DFT results

| Compound | Case | Functional | Remark | Shortest bond length Co-Co [Å] | Longest bond length Co-Co [Å] | Bond length Co-O (to the adsorbate) [Å] | Bond length Co-C (to the adsorbate) [Å] |
|---|---|---|---|---|---|---|---|
| pristine cobalt (0001) substrate | surface Co atom (bonded to 9 Co, and to O and C of the adsorbate; level with the adsorbate-free surface's top heavy atom; one of 2 alike) beside reacted Mo(CO)6 (split into C5MoO5 (on Co) and CO (on Co)), adsorption density 1.19 nm⁻² | r2SCAN+rVV10 | other products may be lower | 2.42 | 2.53 | 2.13 | 2.30 |